First-principles data

Ba-Sr-Pt compound Ba2Sr2Pt in C2/m; r2SCAN+rVV10; elastic constant (C46): -1.7 GPa
calcium gold arsenide CaAuAs in P63/mmc; r²SCAN; elastic constant (C11): 157 GPa; elastic constant (C12): 90.2 GPa; elastic constant (C13): 26.1 GPa; elastic constant (C33): 83.9 GPa; elastic constant (C44): 24.2 GPa
Ta2CuLaO7Cl in P4/mmm; r²SCAN; elastic constant (C11): 290 GPa; elastic constant (C12): 42.8 GPa; elastic constant (C13): 131 GPa; elastic constant (C33): 324 GPa; elastic constant (C44): 36.0 GPa; elastic constant (C66): 56.3 GPa
PtSnF6 in C2/m; r2SCAN+rVV10; elastic constant (C44): 29.9 GPa; elastic constant (C55): 17.2 GPa; elastic constant (C66): 14.5 GPa; elastic constant (C15): -5.6 GPa; elastic constant (C25): -12.4 GPa; elastic constant (C35): -5.6 GPa
magnesium palladium silicide Mg2PdSi2 in P4/mbm; r²SCAN; elastic constant (C11): 181 GPa; elastic constant (C12): 81.7 GPa; elastic constant (C13): 53.0 GPa; elastic constant (C33): 152 GPa; elastic constant (C44): 7.6 GPa; elastic constant (C66): 71.0 GPa
PbLu2S4 in Pnma; r²SCAN; elastic constant (C44): 41.8 GPa; elastic constant (C55): 29.6 GPa; elastic constant (C66): 29.7 GPa
Sc-Zr-Zn compound ScZr3Zn8 in P3m1; r²SCAN; elastic constant (C11): 196 GPa; elastic constant (C12): 64.7 GPa; elastic constant (C13): 60.2 GPa; elastic constant (C33): 195 GPa; elastic constant (C44): 65.9 GPa; elastic constant (C14): 1.8 GPa
Sc-Ir-Ga compound Sc3Ir4Ga in Pmmm; r²SCAN; elastic constant (C44): 93.1 GPa; elastic constant (C55): 102 GPa; elastic constant (C66): 95.7 GPa
pavonite (Bi3AgS5); r²SCAN; elastic constant (C46): 0.4 GPa
calcium manganese oxide CaMn4O6 in P21; r2SCAN+U; elastic constant (C11): 236 GPa; elastic constant (C12): 85.4 GPa; elastic constant (C13): 82.8 GPa; elastic constant (C22): 225 GPa; elastic constant (C23): 103 GPa; elastic constant (C33): 253 GPa
Ba-Sr-Ca compound Ba4SrCa3 in Pmn21; r²SCAN; elastic constant (C44): 7.3 GPa; elastic constant (C55): 6.0 GPa; elastic constant (C66): 7.0 GPa
lanthanum tantalum oxide La3TaO7 in Cmmm; r²SCAN; elastic constant (C44): 97.3 GPa; elastic constant (C55): 70.0 GPa; elastic constant (C66): 58.2 GPa
potassium yttrium beryllium fluoride KYBeF6 in P21/m; r²SCAN; elastic constant (C11): 77.3 GPa; elastic constant (C12): 48.2 GPa; elastic constant (C13): 24.8 GPa; elastic constant (C22): 124 GPa; elastic constant (C23): 46.6 GPa; elastic constant (C33): 71.5 GPa
C9H10NO12Pr in P-1; r2SCAN+rVV10; elastic constant (C24): 3.8 GPa; elastic constant (C25): 0.8 GPa; elastic constant (C26): -16.6 GPa; elastic constant (C34): -2.4 GPa; elastic constant (C35): -29.3 GPa; elastic constant (C36): -1.5 GPa
SrGaH5 in Pnma; r²SCAN; elastic constant (C11): 42.7 GPa; elastic constant (C12): 16.1 GPa; elastic constant (C13): 15.5 GPa; elastic constant (C22): 67.5 GPa; elastic constant (C23): 15.4 GPa; elastic constant (C33): 44.8 GPa
ScZn11Ga in C2/m; r²SCAN; elastic constant (C46): -0.2 GPa